Q: What does PBEsol give for CsAsO2 (P3121)?
A: The ΔE<sub>f</sub> is -1.46 eV atom⁻¹.

Q: What does vdW-DF2 give for Ga<sub>4</sub>Al<sub>3</sub>P<sub>2</sub>As<sub>5</sub> (Imm2, orthorhombic) (remark: doubtful: it includes the strain energy of another functional's geometry)?
A: The ΔE<sub>f</sub> is -0.47 eV atom⁻¹.

Task: estimate the RPA@r2SCAN result for TaNb<sub>2</sub>N<sub>3</sub> (R32, rhombohedral).
Answer: ΔE<sub>f</sub> -1.24 eV atom⁻¹

Q: What does r2SCAN+D3(BJ) give for BeCu<sub>3</sub>Te<sub>4</sub> (P-43m, cubic)?
A: The ΔE<sub>f</sub> is -0.11 eV atom⁻¹.

Task: estimate the TM result for InGa<sub>4</sub>As<sub>3</sub>Bi<sub>2</sub> (R3m, rhombohedral) (remark: doubtful: it includes the strain energy of another functional's geometry).
Answer: ΔE<sub>f</sub> -0.05 eV atom⁻¹

Task: estimate the PET-MAD-S 1.6 (machine-learned potential) result for CsY<sub>2</sub>TlSe<sub>4</sub> (P-6m2, hexagonal).
Answer: ΔE<sub>f</sub> -1.84 eV atom⁻¹

Task: estimate the SevenNet-l3i5 (machine-learned potential) result for CoNi<sub>3</sub> (I4/mmm, tetragonal).
Answer: ΔE<sub>f</sub> 0.00 eV atom⁻¹

Q: What does PBEsol give for Mn<sub>4</sub>AgC<sub>2</sub>As (P-6m2, hexagonal)?
A: The ΔE<sub>f</sub> is -0.04 eV atom⁻¹.

Task: estimate the PBEsol result for TaHfC<sub>2</sub> (C2/m, monoclinic).
Answer: ΔE<sub>f</sub> -0.88 eV atom⁻¹

Task: estimate the PBE result for Ca<sub>3</sub>Sc<sub>2</sub>Ni<sub>13</sub> (R-3m, rhombohedral).
Answer: ΔE<sub>f</sub> -0.27 eV atom⁻¹

Task: estimate the r2SCAN+SOC result for SrMgHg<sub>2</sub>In<sub>2</sub> (P-3m1, trigonal).
Answer: ΔE<sub>f</sub> -0.40 eV atom⁻¹

Q: What does PBEsol give for Pb<sub>2</sub>SnZnTe<sub>4</sub> (C2/m, monoclinic)?
A: The ΔE<sub>f</sub> is -0.27 eV atom⁻¹.

Q: What does r2SCAN+D3(BJ) give for MgBe<sub>2</sub>Zn<sub>3</sub>Te<sub>6</sub> (P3m1, trigonal) (remark: doubtful: it includes the strain energy of another functional's geometry)?
A: The ΔE<sub>f</sub> is -0.54 eV atom⁻¹.

Task: estimate the r2SCAN-L result for Al7GaP2As6 (Pmm2) (remark: doubtful: it includes the strain energy of another functional's geometry).
Answer: ΔE<sub>f</sub> -0.61 eV atom⁻¹

Q: What does rev-vdW-DF2 give for Zr<sub>2</sub>TiTaS<sub>8</sub> (P-3m1, trigonal)?
A: The ΔE<sub>f</sub> is -1.48 eV atom⁻¹.

Task: estimate the PBEsol result for CsUAuS3 (Cmcm).
Answer: ΔE<sub>f</sub> -1.10 eV atom⁻¹

Task: estimate the MS0 result for CdCu2I4 (I-42m).
Answer: ΔE<sub>f</sub> -0.42 eV atom⁻¹

Task: estimate the PET-OMat-S (machine-learned potential) result for KYFeCl<sub>6</sub> (P312, trigonal).
Answer: ΔE<sub>f</sub> -1.90 eV atom⁻¹

Task: estimate the LDA result for W<sub>8</sub>Re (I4/mmm, tetragonal).
Answer: ΔE<sub>f</sub> 0.02 eV atom⁻¹

Task: estimate the PET-MAD-S 1.6 (machine-learned potential) result for Mg<sub>3</sub>Cd<sub>2</sub>ZnTe<sub>6</sub> (P-4m2, tetragonal).
Answer: ΔE<sub>f</sub> -0.83 eV atom⁻¹

Task: estimate the PBEsol result for Ni<sub>7</sub>GeSi<sub>6</sub> (P4/mmm, tetragonal).
Answer: ΔE<sub>f</sub> -0.36 eV atom⁻¹

Q: What does SevenNet-0 (machine-learned potential) give for Y2RePt3Si4 (P-4m2)?
A: The ΔE<sub>f</sub> is -0.96 eV atom⁻¹.

Task: estimate the MACE-MPA-0 (machine-learned potential) result for Na<sub>6</sub>Bi<sub>2</sub>SC<sub>4</sub>O<sub>16</sub> (Fd-3, cubic).
Answer: ΔE<sub>f</sub> -1.69 eV atom⁻¹

Task: estimate the r2SCAN result for Cs<sub>2</sub>CaZn<sub>2</sub>S<sub>4</sub> (C2/m, monoclinic).
Answer: ΔE<sub>f</sub> -1.49 eV atom⁻¹

Task: estimate the PBEsol result for Ta<sub>3</sub>Zr<sub>2</sub>CN<sub>4</sub> (P3m1, trigonal).
Answer: ΔE<sub>f</sub> -1.18 eV atom⁻¹

Task: estimate the r2SCAN result for RhCu<sub>2</sub> (Cmcm, orthorhombic).
Answer: ΔE<sub>f</sub> 0.07 eV atom⁻¹

Task: estimate the PET-OMat-S (machine-learned potential) result for V<sub>11</sub>Mn (Immm, orthorhombic).
Answer: ΔE<sub>f</sub> -0.06 eV atom⁻¹

Q: What does PET-OMat-S (machine-learned potential) give for Ga4N3P (R3m)?
A: The ΔE<sub>f</sub> is -0.31 eV atom⁻¹.

Task: estimate the PBEsol+D3 result for α-dimagnesium tricarbide.
Answer: ΔE<sub>f</sub> 0.28 eV atom⁻¹
Experiment gives Mg2C3 (Pnnm) a formation enthalpy of 79.5 kJ/mol (298 K).

Task: estimate the r2SCAN result for Al<sub>2</sub>TaC<sub>2</sub> (C2/c, monoclinic).
Answer: ΔE<sub>f</sub> -0.04 eV atom⁻¹

Task: estimate the AM05 result for Ag<sub>2</sub>In<sub>2</sub>S<sub>3</sub>Te (C2, monoclinic).
Answer: ΔE<sub>f</sub> -0.36 eV atom⁻¹

Task: estimate the SOGGA11 result for Al<sub>6</sub>TeO<sub>12</sub> (R-3, rhombohedral) (remark: doubtful: it includes the strain energy of another functional's geometry).
Answer: ΔE<sub>f</sub> -2.16 eV atom⁻¹